Simulation summary

- Be1 O3 Si1 (space group Aem2): HSE computed band gap 7.6 eV
- Co6 Fe1 Ga5 (space group Cmmm): r²SCAN G-modulus 95 GPa, elastic modulus 243 GPa